## InSb-IV (Cmcm), Ge substituting for Sb (6-fold site), 1 in 12
DFT (LDA) results
remark: doubtful: it includes the strain energy of another functional's geometry
substitution energy: 0.63 eV